Calculated properties

formula; space group; case; method; remark; result
interstitially incorporated Au in amorphous Si3N4; -; charge +1, Fermi level at mid-gap, mean over cells' lowest sites; HSE06 on r2SCAN geometries; "not checked against measurements; a learned potential made the glass; the guest binds to a flaw of the glass in some cells; the glass settled further in some cells"; insertion energy relative to an isolated Au atom -0.80 eV
alpha-quartz GeO2; P3121; Nb on Ge's site, in the growth that favours it most, with chemical potentials relative to the elements of -3.51 eV for Nb and 0 eV for Ge; r2SCAN with HSE06 band edges; not checked against measurements; "E_f(q = +1, EF = E_VBM) -3.09 eV; E_f(q = -1, EF = E_VBM) 6.59 eV; formation energy for EF in the middle of the band gap -0.35 eV"
alpha-quartz SiO2; P3221; Al on Si's site next to Sn on Si's site, charge +1, spin 1, about C1 symmetry, nucleus: O with 1 Si at 1.60 Å and 1 Al at 1.67 Å, 2.74 Å from the atom with the most spin; r2SCAN on HSE06 geometries; "HSE06, which gave the structure, may spread the hole too far; in a test radical the isotropic part was over 25% off the all-electron value"; "¹⁷O A_iso -6.98 MHz; anisotropic ¹⁷O hyperfine coupling constant b (A∥ = a + 2b) -7.81 MHz"
AsGa; F-43m, No. 216; Ni interstitial at the As-core Lomer dislocation, Burgers vector 1/2⟨110⟩, line along ⟨110⟩, glide plane (001), core structure: 5/7 ring, one defect per 16.0 Å of line; DFT (r2SCAN); "not checked against measurements; the crystal between the cell's cores is strongly sheared"; charge transition level ε(+1/0) in the bulk, relative to the VBM 0.17 eV
Cl/Si(100)-(2×1) with Cl-Si-Si-Cl dimers; -; "etch step Cl2(g) → Cl (on a further Si) + Cl (on a further Si and its neighbour Si), with the surface's Si-Si parted (the first reaction of Cl2 near the C-Si dimer bond of (*Si)2(*SiCl)CCl; C in place of the reacting Si atom), 1.18 nm² cell"; r2SCAN+rVV10; -; TS bond distance of the Cl–Cl bond cleaved in the reaction 2.24 Å
isolated Zr adatom at the A-type step (square microfacet) of Ni(111); -; -; transition-state theory on r2SCAN+rVV10 with RPBE's prefactor; this method missed its lab check on barriers; "jump rate per path over the step edge to the lower terrace at 25 °C 0.0070 s⁻¹; jump rate per path over the step edge to the lower terrace at 100 °C 4.9 s⁻¹; jump rate per path over the step edge to the lower terrace at 250 °C 8500 s⁻¹; jump rate per path over the step edge to the lower terrace at 400 °C 530000 s⁻¹"
substrate-free Hf0.5Zr0.5O2 film 6 cation layers thick, cut parallel to the (001) plane of the monoclinic P21/c crystal; -; Hf and Zr in alternate planes, 2×1 cell, bare, doped with 2 N for O and 1 O vacancy per 53 Å² cell, dopants in the middle layers; r2SCAN+rVV10; "not checked against measurements; the doped film is only metastable; the k-mesh can miss a band edge"; "IP (face with the higher vacuum level prior to doping) 7.57 eV; ionization energy of the face with the lower pre-doping vacuum level 6.79 eV; electron affinity on the side that had the higher vacuum level in the undoped film 4.43 eV; EA on the side with the lower vacuum level before dopant incorporation 3.64 eV; computed electronic band gap (counting any surface states) 3.1 eV"
hexagonal BN; -; Be_B-Be_B complex, at the measured lattice, charge +1, spin 3/2, about C1 symmetry, nucleus: Be with 4 N at 1.62 to 1.95 Å, part of the defect, 1.62 Å from the atom with the most spin; hybrid DFT (HSE06); -; "principal ⁹Be hyperfine coupling smallest in magnitude 3.61 MHz; principal ⁹Be hyperfine coupling of middle magnitude 4.03 MHz; principal hyperfine value of Be-9, largest in magnitude 4.61 MHz"
non-crystalline In-Ga oxide of metal composition In:Ga = 1:1; -; "O atom (bonded to 2 In and 2 Ga; 3.39 Å from the defect) at an O vacancy with one H 3.3 Å away (charge -1; as H on metal; the missing O was bonded to 1 In and 2 Ga; the metals nearest to the vacant site are In at 1.5 Å, Ga at 1.7 Å, Ga at 2.7 Å, Ga at 3.5 Å and In at 3.7 Å)"; DFT (r2SCAN); "not checked against measurements; a learned potential made the glass; metals trap two of the electrons, and in HSE06 such forms are almost never as stable as charge +1; without the cell's charged background, about 0.2 eV higher per unit of positive charge; with the core hole its sign may differ"; "initial-state contribution to the O 1s binding energy shift from the average over O atoms in the defect-free film 1.14 eV; initial-state O 1s core-level binding energy shift relative to the same atom in the defect-free structure 0.17 eV"
clean monoclinic HfO2(001) slab; -; "F atom (bonded to W; one of 2 alike) of intact adsorbed WF6, coverage 0.95 per nm²"; PBEsol ΔSCF on r2SCAN+rVV10 geometries; "not checked against measurements; the surface is metastable, as it has a lower form; at best metastable, as a reacted form is lower; a bond of the surface opens; less sure, as electrons probably drifted into a level that the hole pulls down"; F 1s BE shift (reference: F attached to W in WF6 vapor) -1.40 eV
zircon (O4SiZr); -; F_O-La_Zr complex, charge -1, spin 1/2, about Cs symmetry, nucleus: Zr with 7 O at 2.14 to 2.35 Å and 1 F at 2.38 Å, with the most spin; hybrid DFT (HSE06); "hardly checked against measurements for such a metal; this charge is never the stable one; much of the isotropic part may be the PAW potential's error; the isotropic part is numerically unsure by about 3 MHz; the orbital term is left out, and may be large; the isotropic part lacks core polarization"; ⁹¹Zr isotropic hyperfine coupling constant 174 MHz
NTi2; P4_2/mnm, No. 136; V_Ti–P complex, P next to 5 Ti and 1 N, host N displaced off the lattice sites; RPBE on rescaled r2SCAN geometries; "not checked against measurements; the lowest interstitial has a host atom off its site, which may take a high barrier to reach; in the undisturbed crystal it would dissolve less, bind to vacancies more strongly and perhaps move faster"; "ZPE-uncorrected E_bind(P_i–vacancy) with attraction taken as positive 1.25 eV; P–vacancy binding energy (relative to interstitial P, positive for attraction, with r2SCAN ZPE correction) 1.27 eV"
intermediate in the aqueous oxidation of the Si-H bond of Si(OH)3-H by H2SO5; -; "3 further explicit waters, etchant at 1 mol/L, its parts already together, multistep oxidation; at this point: adduct"; B3LYP-D4/C-PCM; -; d(Si–H) for the bond to the leaving group 1.476 Å
gaseous RhMe3; -; name: trimethylrhodium; binary-encounter-Bethe (BEB) theory on G0W0 levels//ωB97X-D3(BJ); not checked against measurements; "σ_ion (total, electron impact, 10 eV) 0.622 Å²; σ_ion (total, electron impact, 12 eV) 1.76 Å²; σ_ion (total, electron impact, 15 eV) 4.03 Å²; σ_ion (total, electron impact, 20 eV) 8.14 Å²; σ_ion (total, electron impact, 30 eV) 13.5 Å²; σ_ion (total, electron impact, 50 eV) 17.4 Å²"
perovskite BaZrO3 with 1 Ca substituting for Zr and 1 O vacancy per 8 formula units; -; lowest arrangement found, stress-free, space group Pm; r2SCAN+rVV10; not checked against measurements; "effective co-ordination number of zirconium 5.8; largest zirconium shift from the ideal position 0.14 Å; average bond length dav of Ca 2.200 Å; shortest bond distance involving calcium 2.166 Å; effective co-ordination number of calcium 5; largest calcium shift from the ideal position 0.03 Å"
gaseous Y(NH2)(OEt)2; -; name: amidodiethoxoyttrium; ωB97X-D3(BJ); -; "Y–N separation 2.161 Å; Y–O distance (center to ligand) 2.037 Å; angle N-Y-O 117 deg; bond angle ∠(O–Y–O) 125 deg"
O vacancy with 2 neighboring O replaced by 2 N, near the a-Al2O3/a-SiO2 interface; -; 1.2 Å into the amorphous Al2O3 from interface 1; hybrid DFT (HSE06); one site in one model; "net spin polarization N↑ − N↓ in charge state -3 1 Bohr magnetons; largest Hirshfeld atomic magnetic moment, on Al, in charge state -3 0.29 Bohr magnetons"
reaction Mo((CH3)3CN)2Cl2* → Mo((CH3)3CN)2Cl* + Cl* on Mo(110) precovered with 5.7 CH3 per nm²; -; 1.75 nm² cell; optB88-vdW//rev-vdW-DF2; "the same calculation in rev-vdW-DF2 missed its lab check on clean surfaces' barriers; a ligand has nearly left the adsorbed molecule; the saddle has no imaginary mode on a rigid slab"; reaction barrier measured from the adsorbed reactant 0.22 eV
hydroxylated wurtzite ZnO(0001), with 5.6 bridging OH per nm²; -; "In atom (in C5H13InNO; bonded to C and O, and to 2 O of the surface) of the adsorbed product of the step O-InMe(dmp)* + H2O → O-In(OH)(dmp)* + CH4 (earlier: InMe2(dmp) binds at O-H and loses Me as CH4; dmp = 3-dimethylaminopropyl), coverage 0.92 per nm²"; PBEsol ΔSCF on r2SCAN+rVV10 geometries; "not checked against measurements; the slab has an unscreened polarization field; the product may have lower forms"; core-level In 3d5/2 binding-energy shift (relative to In bonded to 3 C and N in gaseous InMe2(dmp)) -1.77 eV
aqueous Ti–N bond cleavage by H2O in TiF3-NH2 (oxidized Ti nitride surface cluster); -; 3 further explicit waters, in pure water, hydrolysis; LC-ωPBE-D3(BJ)/SMD//B3LYP-D4; "this method missed its lab check; the metal has fewer neighbors than in many solids, so may react far more easily than its film; the metal may hold too few waters; ωB97M-V's barriers on metals are below measured ones"; "ΔG‡ at 25 °C (maximum rise in G from the reactants or any prior minimum) 49.7 kJ/mol; log10 of the Eyring rate constant per bond (s⁻¹) in pure water at 25 °C 4.1"
Si-Cl cleavage reaction between the OH⁻ anion and halogen-etched silicon in aqueous media (cluster model: Si(SiH3)3-Cl); -; 6 further explicit waters, etchant at 1 mol/L, direct path with no adduct; ωB97M-V/SMD//B3LYP-D4; "this method missed its lab check; the change with temperature is unreliable; rough, as its top isn't a saddle"; "ΔG‡ at 80 °C (maximum rise in G from the reactants or any prior minimum) 38.0 kJ/mol; lg(k/s⁻¹) per bond from Eyring theory at 80 °C and c(etchant) = 1 mol/L 7.2"
amorphous In-Zn oxide (In:Zn = 1:2); -; "O atom (bonded to 2 In and 2 Zn; 2.45 Å from the defect) at an O vacancy with one H 2.9 Å away (charge -1; as H on metal; the missing O was bonded to 1 In and 3 Zn; the metals nearest to the vacant site are Zn at 1.5 Å, Zn at 1.6 Å, Zn at 1.9 Å, In at 2.7 Å and In at 2.9 Å)"; LAK on r2SCAN geometries; "such values missed their lab check; a learned potential made the glass; metals trap two of the electrons, and in HSE06 such forms are almost never as stable as charge +1"; electric quadrupole coupling constant C_Q of the O-17 nucleus 2.66 MHz
beta-Si3N4; P63/m; Hf on Si's site next to P on Si's site, charge 0, spin 1/2, about C1 symmetry, nucleus: P with 4 N at 1.57 to 1.67 Å, part of the defect, 3.07 Å from the atom with the most spin; hybrid DFT (HSE06); this charge is never the stable one; "local spin population from Voronoi analysis 0.024 electrons; s-orbital spin population in the atom's PAW sphere 0.012 electrons; p-orbital spin population in the atom's PAW sphere 0.016 electrons"
alpha-Al2O3; R-3c, No. 167; Hf_Al-Zn_Al complex, in its lowest form at each charge; hybrid DFT (HSE06); "the supercell may bias an open shell's anisotropy; not checked against measurements"; "E_f(strained) − E_f(unstrained) for q = -1 at EF = E_VBM, hydrostatic ΔV/V0 = -1.5% 427 meV; E_f(strained) − E_f(unstrained) for q = -1 at EF = E_VBM, hydrostatic ΔV/V0 = +1.5% -417 meV; ΔE_form (-2% biaxial strain, (001) plane, q = -1, EF at VBM) 875 meV; ΔE_form (+2% biaxial strain, (001) plane, q = -1, EF at VBM) -1109 meV; strain-induced shift in formation energy for the lowest-energy defect orientation, uniaxial stress along [100], -1% strain, q = -1, EF = E_VBM 127 meV; strain-induced shift in formation energy for the lowest-energy defect orientation, uniaxial stress along [100], +1% strain, q = -1, EF = E_VBM -227 meV"